Simulation summary

* CS2 (R-3c): r²SCAN+D3(BJ) calculated band-gap energy 3.14 eV
* trigonal Zn3Be3S5Se (P3m1), ε_biax = -1% in the (0001) plane: HSE06 calculated min. direct gap 3.278 eV
* orthorhombic Zn6Pd3Ta2Zr (Imm2): PBEsol cell volume per atom 15.1 A^3/atom
* orthorhombic Rb2SiP2 (Ibam): LDA calculated min. direct gap 1.608 eV